Simulation summary

Task: estimate the r2SCAN+rVV10 result for the band of the C-C stretch of CH3 bonded to C (mixed with the rock of CH3 bonded to C; the higher in wavenumber of 2 such; one mode per cell) at the reacting site after the step Si-H* + Hf(NEtMe)4 → Si-NEtMe* + HfH(NEtMe)3 on H-saturated Si(100)-2×1 (two H per dimer, one on each Si) (in-plane cell area of 1.2 nm²) (remark: not checked against measurements; the product may have lower forms).
Answer: IR intensity per cell with the field normal to the surface 0.1 km/mol

Q: What does PBEsol give for the band of the Si-O stretch of OH bonded to Si (mixed with the bend of OH bonded to Si; motion of the slab's own bonds; 5 modes per cell) at the reacting site before the step O-SiMe3* + ZrCl4 → O-ZrCl3* + SiMe3Cl (earlier: SiMe3(NMe2) binds at O-H and loses NMe2 as HNMe2) on (101) surface of α-cristobalite SiO2 with 4.9 Q³ silanols/nm² (in-plane cell area of 1.6 nm²) (remark: not checked against measurements; rough, from few k-points)?
A: The infrared intensity per cell, sum of the two in-plane polarizations is 490 km/mol.

Q: What does rev-vdW-DF2 give for the band of the antisymmetric Si-C stretch of CH3 bonded to Si (mixed with the rock of CH3 bonded to Si; one mode per cell) at the reacting site after the step O-H* + SiMe3(NMe2) → O-SiMe3* + HNMe2 on β-Si3N4(0001) with 6.0 OH and 6.0 NH per nm² (1.5 nm² cell) (remark: not checked against measurements; the product may have lower forms)?
A: The IR intensity per cell with the field normal to the surface is 0.1 km/mol.

Q: What does r2SCAN+rVV10 give for the band of the rock of CH3 bonded to O (2 modes per cell) at the reacting site before the step OMe* + H* → MeOH (earlier: MeOH dissociates at a bond to H) on clean Mo(110) surface (in-plane cell area of 1.1 nm²) (remark: not checked against measurements)?
A: The IR intensity per cell with the field normal to the surface is 0.1 km/mol.